Crystal & Space group & Functional & Remark & Result \\
\hline
Nb₂Co₂Al & P4/mbm & r²SCAN & - & interband ε2 (3 eV) 23; interband ε2 (5 eV) 11 \\
Zr₃Cu₂Al₇ & R3̄m & r²SCAN & metallic, and in good metals electrons carry most of the heat & bulk over shear modulus 1.38; longitudinal sound speed 7.03 km/s; transverse sound speed 4.27 km/s; mean sound speed 4.72 km/s; Debye temperature 553 K; minimum lattice thermal conductivity 1.3 W/(m K) \\